When the gas-phase dissociative ionization e⁻ + 1-C6H12 → CH3CH2CHCH2CHCH2⁺ + H + 2 e⁻ (parent molecule: 1-hexene) is calculated with B2GP-PLYP-D3(BJ)//ωB97X-D3(BJ) (remark: this method's mean absolute error is over its lab check's limit), the 0 K thermochemical threshold energy is 10.78 eV.
We ran ωB97M-V//ωB97X-D3(BJ) on the gas-phase ion-pair formation e⁻ + W(NtBu)2(NMe2)2 → W(NtBu)(NMe2)2⁺ + NtBu⁻ + e⁻ (remark: not checked against measurements) and found that its 0 K thermochemical threshold energy is 10.76 eV.
When the gas-phase ion-pair formation e⁻ + InCl(NMe2)2 → In(NMe2)2⁺ + Cl⁻ + e⁻ is calculated with r2SCAN-D4//ωB97X-D3(BJ) (remark: not checked against measurements; a ground state's spin is unsure), the 0 K thermochemical threshold energy is 6.80 eV.
When the reaction GeFCl2(g) + e⁻ → GeCl2(g) + F⁻(g) is calculated with B2GP-PLYP-D3(BJ)//ωB97X-D3(BJ) (remark: not checked against measurements), the 0 K thermochemical threshold energy is -0.20 eV.
When the gas-phase dissociative electron attachment e⁻ + GeH3(NHtBu) → GeH3⁻ + NHtBu is calculated with r2SCAN-D4//ωB97X-D3(BJ) (remark: not checked against measurements), the 0 K thermochemical threshold energy is 1.45 eV.
We ran B2GP-PLYP-D3(BJ)//ωB97X-D3(BJ) on the gas-phase dissociative electron attachment e⁻ + SiMe2(vinyl) → SiMe(vinyl) + CH3⁻ (remark: not checked against measurements) and found that its 0 K thermochemical threshold energy is 2.64 eV.
When the gas-phase ion-pair formation e⁻ + TaF5(NCMe) → TaF5⁻ + MeCN⁺ + e⁻ (NCMe: acetonitrile) is calculated with r2SCAN-D4//ωB97X-D3(BJ) (remark: not checked against measurements), the 0 K thermochemical threshold energy is 11.61 eV.
When the gas-phase dissociative ionization e⁻ + GeH3(NEtMe) → GeH3⁺ + NEtMe + 2 e⁻ is calculated with CCSD(T)//ωB97X-D3(BJ) (remark: not checked against measurements), the 0 K thermochemical threshold energy is 11.03 eV.
We ran r2SCAN-D4//ωB97X-D3(BJ) on dissociative electron capture by TeCl(NCO) in the gas phase giving TeCl + NCO⁻ (remark: not checked against measurements) and found that its 0 K thermochemical threshold energy is -0.96 eV.
We ran r2SCAN-D4//ωB97X-D3(BJ) on the polar dissociation of an isolated Si(SiH3)F3 molecule to SiF3⁻ and SiH3⁺ by electron impact (remark: not checked against measurements) and found that its 0 K thermochemical threshold energy is 9.46 eV.
We ran ωB97M-V//ωB97X-D3(BJ) on the gas-phase dissociative ionization e⁻ + Si(CH2tBu)Cl3 → Si(CH2tBu)Cl2⁺ + Cl + 2 e⁻ (remark: not checked against measurements) and found that its 0 K thermochemical threshold energy is 11.56 eV.
We ran ωB97M-V//ωB97X-D3(BJ) on the gas-phase dissociative electron attachment e⁻ + SiF2(OSiMe3) → SiF2⁻ + OSiMe3 (remark: not checked against measurements) and found that its 0 K thermochemical threshold energy is 3.28 eV.